At the r²SCAN+rVV10 level, the manganese tantalum telluride MnTaTe₄ [P2/m] shows an enthalpy of formation of -0.38 eV/atom.